DFT results

Compound & Symmetry & Method & n (λ = 589 nm, E at 29° to c) & Refractive index at 589 nm for light polarized along b & Refractive index at 589 nm in a direction 29° from the a axis & experiment \\
\hline
monoclinic vanadium trifluoride (VF3) & P21/c & r²SCAN+U shifted to the HSE06 gap & 1.67 & 1.67 & 1.69 & VF3 (R-3c): refractive index 1.536 (at 589 nm, in the basal plane) \\